DFT results

HSE06 ΔSCF on r2SCAN geometries run on non-crystalline InGaZnO4, Ga atom (neighbours O at 1.86, 1.92, 1.94 and 1.96 Å; H at 1.65 Å; nearest metal Zn at 2.81 Å; 1.65 Å from the defect) at interstitial H (charge -1; as H on metal; nearest metals Ga at 1.7 Å, Zn at 1.7 Å, Zn at 2.8 Å, Ga at 3.1 Å and Zn at 3.2 Å) (remark: not checked against measurements; a learned potential made the glass; usually not the lowest form at this charge; without the cell's charged background, about 0.2 eV higher per unit of positive charge) finished: core-level Ga 2p binding-energy shift (relative to its element's mean in the defect-free film) = -0.47 eV